Formula & Case & Method & Remark & ¹⁷O QCC (C_Q) [MHz] \\
\hline
amorphous InGaZnO4 of low density (5.24 g/cm³) & O atom (bonded to 2 Ga and 1 Zn; 3.11 Å from the defect) at an O vacancy holding one H (charge +1; as H on metal; the missing O was bonded to 2 In, 1 Ga and 1 Zn; nearest metals Ga at 1.8 Å, Zn at 2.0 Å, In at 2.5 Å, In at 3.1 Å and In at 3.7 Å) & HSE06 on r2SCAN geometries & such values missed their lab check; a learned potential made the glass & 4.86 \\